Calculations on interstitial Ir in WSi2 [I4/mmm] with r2SCAN yield a net Bader charge of iridium of -3.28 e, an atomic magnetic moment of iridium of 0 Bohr magnetons, a defect relaxation volume of 28.0 Å³, a nearest Ir–Si separation of 2.17 Å and a nearest Ir–W separation of 2.67 Å.
With r2SCAN, we obtain for one added atom of iridium in TiC (titanium carbide) [Fm-3m] (on a C site, having kicked out the C atom) a net Bader charge of iridium of -0.66 e, an atomic magnetic moment of iridium of 0 Bohr magnetons, a defect relaxation volume of 22.3 Å³, a nearest Ir–C separation of 2.03 Å and a nearest Ir–Ti separation of 2.28 Å.
Calculations on a surface Ir atom (bonded to 9 Ir, and to C of the adsorbate; 0.1 Å above the adsorbate-free surface's top heavy atom; one of 3 alike) beside intact adsorbed HfCp(NMe2)3 on clean Ir(111) (surface concentration Γ = 0.98 nm⁻²) with r2SCAN on r2SCAN+rVV10 geometries (remark: partly dissociated, with a bond stretched by over 18%) yield a Bader effective charge of iridium in the ground state of 0.04 e and a final-state partial charge on Ir from Bader analysis, including the charge of the core hole of -0.13 e.
Calculations on diffusion of interstitial Ir in HfN (hafnium nitride) [Fm-3m] with r2SCAN yield a Bader charge of Ir in the lowest-energy configuration of -1.64 e, a local magnetic moment on Ir in the most stable configuration of 0 Bohr magnetons, a ΔV<sub>rel</sub> (ground state) of 28.5 Å³, a nearest iridium-nitrogen separation in the lowest-energy state of 1.97 Å and a nearest iridium-hafnium separation in the lowest-energy state of 2.40 Å.
With r2SCAN, we obtain for Ir diffusing by the vacancy mechanism in NiSi (nickel silicide) [Pnma] (from Ir_Si plus V_Si, ground-state pair has Ir moved to the Ni sublattice, lattice parameters b < a < c) a Q<sub>B</sub>(Ir, TS) from Bader charge analysis of -0.93 e, a local magnetic moment on Ir in the transition state of 0 Bohr magnetons, a transition-state relaxation volume of -4.2 Å³, a shortest Ir-Ni interatomic distance at the saddle point of 2.45 Å and a shortest Ir-Si interatomic distance at the saddle point of 2.48 Å.
With r2SCAN, we obtain for Pt-site Ir at the energy barrier top for 1/6[11-2] shear on (111) in Pt [Fm-3m] an iridium Bader net charge at the nearest site to the fault plane of 0.17 e, a nearest-neighbour distance of Ir at the site closest to the fault plane of 2.76 Å, a Q<sub>Bader</sub>(Ir), far from the fault of 0.19 e, a shortest bond length of Ir in the bulk-like region away from the fault of 2.762 Å and a defect relaxation volume away from the fault, in the bulk-like region of -1.1 Å³.
With r2SCAN, we obtain for an excess Ir atom in non-crystalline TiSi<sub>2</sub>O<sub>6</sub> (q = +1, mean over supercells) (remark: a learned potential made the glass) a Q<sub>Bader</sub>(Ir) at the saddle point of the migration path of 0.67 e, a total magnetisation at the diffusion saddle point of 0.0 Bohr magnetons, a nearest-neighbor distance of Ir at the transition state of migration of 2.04 Å and a host strain energy at the saddle point of the hop of 2.06 eV.
With r2SCAN, we obtain for an excess Ir atom in non-crystalline Ta<sub>2</sub>O<sub>5</sub> (q = +3, mean over supercells) (remark: a learned potential made the glass) a Q<sub>Bader</sub>(Ir) at the saddle point of the migration path of 1.31 e, a total magnetisation at the diffusion saddle point of 0.0 Bohr magnetons, a nearest-neighbor distance of Ir at the transition state of migration of 1.87 Å and a host strain energy at the saddle point of the hop of 5.61 eV.
Calculations on (100) cleavage with Ir replacing Mo atoms at the fracture plane in Mo [Im-3m] (Ir in the uncleaved crystal, Ir areal density 2.52 nm⁻², i.e. 1 per 4 primitive 2D cells, uncharged cell, interlayer spacing 1.58 Å at the cut) with r2SCAN (remark: r2SCAN probably overstates the clean faces' magnetism) yield a net Bader charge of iridium of -1.37 e, a nearest Ir–Mo separation of 2.765 Å and a dilation normal to the plane of the sheet of -0.02 Å.